First-principles data

With r2SCAN on r2SCAN+rVV10 geometries, we obtain for hexagonal WSe$_2$ (2H, P63/mmc) with 12.5% V occupancy of the W site (2.0×10²¹ V atoms/cm³) (layered bulk, neutral dopants in a periodic supercell, undoped r2SCAN+rVV10 lattice parameters, without SOC) (remark: not checked against measurements) a magnetic moment per dopant of 0.58 μB, a magnetic moment on V of 0.51 μB and a magnetic moment on V's neighbors of -0.07 μB.
With HSE06 on r2SCAN geometries, we obtain for bulk GaP (F-43m) in which Ge substitutes for 6.25% of the Ga (N_Ge = 1.5×10²¹ cm⁻³) (regularly spaced neutral dopants, constrained to the pristine r2SCAN cell, no SO coupling) (remark: not checked against measurements; unreliable, as the coarse k-mesh may polarize the carriers falsely; its carriers are neither clearly free nor bound) a magnetic moment per dopant of 0.89 μB, a magnetic moment on Ge of 0.10 μB and a magnetic moment on Ge's neighbors of 0.14 μB.
With LAK on r2SCAN+rVV10 geometries, we obtain for 2H-WS2 (P63/mmc) with F on 6.25% of the S sites (2.3×10²¹ cm⁻³) (bulk layered crystal, periodic array of neutral dopants, at the undoped r2SCAN+rVV10 lattice, site symmetry m, no spin-orbit coupling) (remark: not checked against measurements; another form is close in energy, and other methods may prefer it) a magnetic moment per dopant of 1 μB, a magnetic moment on F of 0.06 μB and a magnetic moment on F's neighbors of 0.83 μB.
With TASK on r2SCAN geometries, we obtain for InGaZnO$_{4}$:Pb (R3m) at a doping concentration of 7.7×10²⁰ cm⁻³ (6.25% of In replaced) (Ga and Zn on separate crystal planes, periodically arranged neutral dopants, cell fixed to the undoped r2SCAN one, spin-orbit interaction omitted) (remark: not checked against measurements) a magnetic moment per dopant of 1 μB, a magnetic moment on Pb of 0.33 μB and a magnetic moment on Pb's neighbors of 0.64 μB.
With r²SCAN, we obtain for C-substituted cubic BN (F-43m) ([C] = 2.7×10²¹ cm⁻³, 3.12% of B sites) (neutral impurities periodically arranged on sites of 3m symmetry, undoped crystal's r2SCAN cell dimensions, no spin-orbit interaction) (remark: not checked against measurements) a magnetic moment per dopant of 1 μB, a magnetic moment on C of 0.45 μB and a magnetic moment on C's neighbors of 0.12 μB.
With LAK on r2SCAN geometries, we obtain for 4H-SiC (P63mc) with Mg on 1.56% of the C sites (7.6×10²⁰ cm⁻³) (periodic array of neutral dopants, site beside 4 Si (hexagonal), at the undoped r2SCAN lattice, site symmetry m, no spin-orbit coupling) (remark: not checked against measurements; another form is close in energy, and other methods may prefer it) a magnetic moment per dopant of 2 μB, a magnetic moment on Mg of 0.10 μB and a magnetic moment on Mg's neighbors of 0.57 μB.
With r²SCAN, we obtain for anatase TiO2 (I41/amd) with W on 6.25% of the Ti sites (1.8×10²¹ cm⁻³) (periodic array of neutral dopants, at the undoped r2SCAN lattice, no spin-orbit coupling) (remark: not checked against measurements) a magnetic moment per dopant of 0.91 μB, a magnetic moment on W of 0.37 μB and a magnetic moment on W's neighbors of -0.02 μB.
Calculations on InGaZnO4 (R3m) with W on 4% of the Zn sites (4.9×10²⁰ cm⁻³) (crystal with Ga and Zn in separate layers, periodic array of neutral dopants, at the undoped r2SCAN lattice, site symmetry 3m, no spin-orbit coupling) with r²SCAN (remark: not checked against measurements) yield a magnetic moment per dopant of 2.02 μB, a magnetic moment on W of 1.49 μB and a magnetic moment on W's neighbors of 0.13 μB.
With LAK on r2SCAN+rVV10 geometries, we obtain for HfS$_2$ (P-3m1) with V replacing 2.08% of the Hf atoms, i.e. 3.1×10²⁰ V atoms per cm³ (layered bulk, neutral dopants in a periodic supercell, undoped r2SCAN+rVV10 lattice parameters, without SOC) (remark: not checked against measurements) a magnetic moment per dopant of 1 μB, a magnetic moment on V of 1.08 μB and a magnetic moment on V's neighbors of -0.11 μB.
Calculations on crystalline silicon (Fd-3m) with 7.7×10²⁰ cm⁻³ of cadmium impurities occupying 1.56% of the lattice sites (regularly spaced neutral dopants, constrained to the pristine r2SCAN cell, no SO coupling) with TASK on r2SCAN geometries (remark: not checked against measurements; its carriers are neither clearly free nor bound) yield a magnetic moment per dopant of 1.38 μB, a magnetic moment on Cd of 0.14 μB and a magnetic moment on Cd's neighbors of 0.27 μB.
Calculations on W-substituted α-Ga$_2$O$_3$ (R-3c) ([W] = 1.3×10²¹ cm⁻³, 3.12% of Ga sites) (periodic array of neutral dopants, undoped r2SCAN lattice, site symmetry 3, no SOC) with LAK on r2SCAN geometries (remark: not checked against measurements) yield a magnetic moment per dopant of 3 μB, a magnetic moment on W of 2.30 μB and a magnetic moment on W's neighbors of 0.14 μB.
Calculations on heavily Sn-doped InAlP$_2$ (P-4m2) with 6.25% substitution on the Al sublattice (6.8×10²⁰ cm⁻³) (atomically ordered alloy, neutral dopants on a regular lattice, r2SCAN cell of the dopant-free crystal, SOC off) with HSE06 on r2SCAN geometries (remark: not checked against measurements) yield a magnetic moment per dopant of 1 μB, a magnetic moment on Sn of 0.17 μB and a magnetic moment on Sn's neighbors of 0.33 μB.